When Ta2CuAl in Pmmm is calculated with revTPSS, the density of states within about 0.2 eV of the Fermi level is 0.531 states/eV per atom.

We ran PBE on TiHfSiGe in Pmmm, no. 47 and found that its density of states within about 0.2 eV of the Fermi level is 0.542 states/eV per atom.

When diplatinum silicide (Pt2Si) in P63/mmc, no. 194 is calculated with WC, the density of states within about 0.2 eV of the Fermi level is 0.375 states/eV per atom.

We ran PBEsol on NbV2MoS6 (niobium vanadium molybdenum sulfide) in R3, no. 146 (+1% biaxial strain in the (0001) plane) and found that its density of states within about 0.2 eV of the Fermi level is 0.658 states/eV per atom, its spin polarisation near the Fermi level is 21.93 %, its largest spin moment on one atom is 0.617 μB, its energy relative to the unstrained cell is 0.623 meV/atom and its mean in-plane stress, positive in tension is 0.905 GPa.

When intermetallic MnPtAlSn in F-43m, no. 216 is calculated with r2SCAN, the density of states within about 0.2 eV of the Fermi level is 0.326 states/eV per atom, the mean Fermi velocity is 5.592 10⁵ m/s, the spin polarisation near the Fermi level is 63.73 % and the largest spin moment on one atom is 3.981 μB.

We ran LDA on CdI2-type platinum diselenide (+1% biaxial strain in the (0001) plane) and found that its density of states within about 0.2 eV of the Fermi level is 0.251 states/eV per atom and its mean Fermi velocity is 4.916 10⁵ m/s.

When intermetallic Ag4CuAuIn2 in Pmm2, no. 25 is calculated with WC, the density of states within about 0.2 eV of the Fermi level is 0.318 states/eV per atom.

We ran revTPSS on intermetallic HfZrW2Re2 in Imm2, no. 44 and found that its density of states within about 0.2 eV of the Fermi level is 0.626 states/eV per atom.

When KLaRu2Se6 (potassium lanthanum ruthenium selenide) in P4/mmm, no. 123 is calculated with r2SCAN, the density of states within about 0.2 eV of the Fermi level is 0.550 states/eV per atom, the spin polarisation near the Fermi level is -20.80 % and the largest spin moment on one atom is 1.311 μB.

We ran PBEsol on WMoC (tungsten molybdenum carbide) in P3m1, no. 156 (-1.5% uniaxial strain along [1-100]) and found that its density of states within about 0.2 eV of the Fermi level is 0.467 states/eV per atom, its mean Fermi velocity is 6.596 10⁵ m/s, its energy relative to the unstrained cell is 4.103 meV/atom and its uniaxial stress, positive in tension is -6.607 GPa.

When VWN2 (vanadium tungsten nitride) in Pmm2, no. 25 is calculated with PBE, the density of states within about 0.2 eV of the Fermi level is 0.477 states/eV per atom.

We ran r2SCAN on intermetallic Zr2AgNi in P4/mmm, no. 123 and found that its density of states within about 0.2 eV of the Fermi level is 1.040 states/eV per atom and its mean Fermi velocity is 4.105 10⁵ m/s.